Computed values

compound, system, method, remark, log10 of the desorption rate constant of the gaseous product in s⁻¹ at 400 °C, "base-10 logarithm of the reactive sticking coefficient, 400 °C"
a-Al2O3 with a surface OH coverage of 7.2 per nm², "reaction O-H* + MoO2Cl2 → O-MoO2Cl* + HCl at a full inhibitor layer of acetic acid (bound by AcOH + OH* → C2H3O2* + H2O; 5.4 per nm²), less one molecule per cell,, 1.11 nm² periodic slab, gas held at 10 Pa", transition-state theory on r²SCAN+rVV10, not checked against measurements; one patch of a glass that a learned potential made; the reference layer relaxed to a lower form; the slab has a lower form; with estimated vibrations, 11.8, -6.8